Calculated properties

## amorphous GaZnO_x (Ga/Zn = 2/1), Ga atom (with a share of the trapped electrons; neighbours O at 1.94, 1.97 and 2.06 Å; nearest metal Zn at 2.44 Å; 3.0 Å from the defect) at interstitial H (charge -1; as a hydroxyl; nearest metals Ga at 2.4 Å, Zn at 2.7 Å, Ga at 2.7 Å, Ga at 3.0 Å and Zn at 3.1 Å)
LAK on r2SCAN geometries results
remark: such values missed their lab check; a learned potential made the glass; metals trap two of the electrons
⁷¹Ga NMR quadrupolar coupling parameter C_Q: -25.2 MHz
electric-field-gradient (EFG) asymmetry η: 0.77

## amorphous Ga-Zn oxide (Ga:Zn = 5:1), Ga atom (bonded to 5 O; 1.92 Å from the defect) at an O vacancy (charge +2; the missing O was bonded to 3 Ga; nearest metals Ga at 1.9 Å, Ga at 2.2 Å, Ga at 2.3 Å, Ga at 3.0 Å and Ga at 3.5 Å)
r2SCAN results
remark: such values missed their lab check; a learned potential made the glass; the sign means little, as η is near 1
⁷¹Ga NMR quadrupolar coupling parameter C_Q: 15.0 MHz
electric-field-gradient (EFG) asymmetry η: 0.99

## amorphous In-Ga-Zn-O (In:Ga:Zn = 2:3:1), Ga atom (neighbours O at 1.80, 1.85, 1.85 and 1.86 Å; nearest metal In at 2.98 Å; 3.42 Å from the defect) at an O vacancy (charge +2; the missing O was bonded to 2 Ga and 1 Zn; nearest metals Ga at 1.7 Å, Ga at 2.3 Å, Zn at 2.5 Å, Ga at 3.4 Å and Zn at 3.7 Å)
LAK on r2SCAN geometries results
remark: such values missed their lab check; a learned potential made the glass; includes a lasting rearrangement of the glass
⁷¹Ga NMR quadrupolar coupling parameter C_Q: -13.1 MHz
electric-field-gradient (EFG) asymmetry η: 0.43

## amorphous InGaO_x (In/Ga = 1/5), Ga atom (bonded to 4 O at 1.86 to 1.89 Å), defect-free, quenched sample 3
r2SCAN with semicore states results
remark: such values missed their lab check; a learned potential made the glass
⁷¹Ga NMR quadrupolar coupling parameter C_Q: 23.7 MHz

## amorphous InGaO_x (In/Ga = 1/1), Ga atom (bonded to 4 O; to 5 O without the defect; 2.15 Å from the defect) at an O vacancy holding one H (charge +1; as H on metal; the missing O was bonded to 1 In and 2 Ga; nearest metals Ga at 1.6 Å, In at 2.1 Å, Ga at 2.1 Å, In at 3.5 Å and Ga at 3.7 Å)
r2SCAN results
remark: such values missed their lab check; a learned potential made the glass
⁷¹Ga NMR quadrupolar coupling parameter C_Q: -10.5 MHz
electric-field-gradient (EFG) asymmetry η: 0.09

## amorphous In-Ga-Zn-O (In:Ga:Zn = 1:1:4), Ga atom (bonded to 4 O at 1.82 to 1.88 Å), defect-free, quenched sample 5
LAK on r2SCAN geometries results
remark: such values missed their lab check; a learned potential made the glass
⁷¹Ga NMR quadrupolar coupling parameter C_Q: 10.7 MHz

## amorphous In-Ga-Zn-O (In:Ga:Zn = 1:4:1), Ga atom (neighbours O at 1.77, 1.87 and 1.90 Å; H at 1.74 Å; nearest metal Ga at 3.15 Å; 1.74 Å from the defect) at an O vacancy holding one H (charge +1; as H on metal; the missing O was bonded to 1 In and 2 Ga; nearest metals Ga at 1.8 Å, Ga at 1.9 Å, In at 2.4 Å, Ga at 3.2 Å and Ga at 3.5 Å)
HSE06 on r2SCAN geometries results
remark: such values missed their lab check; a learned potential made the glass
⁷¹Ga NMR quadrupolar coupling parameter C_Q: -26.3 MHz
electric-field-gradient (EFG) asymmetry η: 0.77

## amorphous In-Ga-Zn-O (In:Ga:Zn = 1:3:6), Ga atom (bonded to 4 O; 1.60 Å from the defect) at an O vacancy (charge +2; the missing O was bonded to 2 Ga and 1 Zn; nearest metals Ga at 1.6 Å, Ga at 2.0 Å, Zn at 2.4 Å, Ga at 3.3 Å and Zn at 3.3 Å)
LAK on r2SCAN geometries results
remark: such values missed their lab check; a learned potential made the glass; includes a lasting rearrangement of the glass; the sign means little, as η is near 1
⁷¹Ga NMR quadrupolar coupling parameter C_Q: -13.9 MHz

## amorphous In-Ga-Zn-O (In:Ga:Zn = 4:1:1), Ga atom (bonded to 4 O; 2.79 Å from the defect) at an O vacancy holding two H (charge +2; as one H on metal and a hydroxyl; the missing O was bonded to 3 In and 1 Zn; nearest metals In at 2.1 Å, In at 2.3 Å, Zn at 2.3 Å, In at 2.6 Å and Ga at 3.3 Å)
LAK on r2SCAN geometries results
remark: such values missed their lab check; a learned potential made the glass
⁷¹Ga NMR quadrupolar coupling parameter C_Q: -20.0 MHz

## amorphous InGaO_x (In/Ga = 2/1), Ga atom (bonded to 5 O at 1.88 to 2.11 Å), defect-free, quenched sample 6
LAK on r2SCAN geometries results
remark: such values missed their lab check; a learned potential made the glass
⁷¹Ga NMR quadrupolar coupling parameter C_Q: -19.5 MHz

## amorphous In-Ga-Zn-O (In:Ga:Zn = 1:2:1), Ga atom (bonded to 4 O; to 5 O without the defect; 2.32 Å from the defect) at an O vacancy (charge +2; the missing O was bonded to 1 In and 3 Ga; nearest metals In at 2.0 Å, Ga at 2.3 Å, Ga at 2.3 Å, Ga at 2.6 Å and Ga at 3.4 Å)
r2SCAN results
remark: such values missed their lab check; a learned potential made the glass; includes a lasting rearrangement of the glass
⁷¹Ga NMR quadrupolar coupling parameter C_Q: -13.7 MHz
electric-field-gradient (EFG) asymmetry η: 0.59

## a-Ga₂O₃, Ga atom (bonded to 5 O; 3.65 Å from the defect) at an O vacancy (charge +2; the missing O was bonded to 3 Ga; nearest metals Ga at 1.4 Å, Ga at 2.0 Å, Ga at 2.3 Å, Ga at 2.7 Å and Ga at 3.3 Å)
LAK on r2SCAN geometries results
remark: such values missed their lab check; a learned potential made the glass
⁷¹Ga NMR quadrupolar coupling parameter C_Q: -15.5 MHz

## amorphous GaZnO_x (Ga/Zn = 1/1), Ga atom (bonded to 4 O; 3.61 Å from the defect) at interstitial H (charge -1; as H on metal; nearest metals Zn at 1.7 Å, Zn at 1.7 Å, Zn at 3.2 Å, Ga at 3.3 Å and Ga at 3.3 Å)
r2SCAN results
remark: such values missed their lab check; a learned potential made the glass; usually not the lowest form at this charge
⁷¹Ga NMR quadrupolar coupling parameter C_Q: -13.1 MHz
electric-field-gradient (EFG) asymmetry η: 0.65

## amorphous GaZnO_x (Ga/Zn = 1/5), Ga atom (neighbours O at 1.80, 1.85, 1.88 and 1.90 Å; nearest metal Zn at 3.07 Å; 2.41 Å from the defect) at interstitial H (charge +1; as a hydroxyl; nearest metals Ga at 2.4 Å, Zn at 2.4 Å, Zn at 2.5 Å, Ga at 2.6 Å and Zn at 2.7 Å)
r2SCAN results
remark: such values missed their lab check; a learned potential made the glass
⁷¹Ga NMR quadrupolar coupling parameter C_Q: -14.0 MHz
electric-field-gradient (EFG) asymmetry η: 0.86

## amorphous InGaO_x (In/Ga = 1/2), Ga atom (bonded to 4 O; 2.95 Å from the defect) at an O vacancy (charge 0; the missing O was bonded to 3 In and 1 Ga; nearest metals In at 1.7 Å, Ga at 2.1 Å, In at 2.3 Å, In at 2.4 Å and Ga at 3.0 Å)
LAK on r2SCAN geometries results
remark: such values missed their lab check; a learned potential made the glass
⁷¹Ga NMR quadrupolar coupling parameter C_Q: 25.4 MHz

## amorphous In-Ga-Zn-O (In:Ga:Zn = 3:2:1), Ga atom (with a share of the trapped electrons; neighbours O at 1.88, 1.93 and 2.02 Å; nearest metal Zn at 2.65 Å; 1.6 Å from the defect) at an O vacancy (charge 0; the missing O was bonded to 1 In, 1 Ga and 1 Zn; nearest metals Zn at 1.6 Å, Ga at 1.6 Å, In at 2.2 Å, Ga at 3.2 Å and Ga at 3.7 Å)
HSE06 on r2SCAN geometries results
remark: such values missed their lab check; a learned potential made the glass
⁷¹Ga NMR quadrupolar coupling parameter C_Q: 18.3 MHz
electric-field-gradient (EFG) asymmetry η: 0.73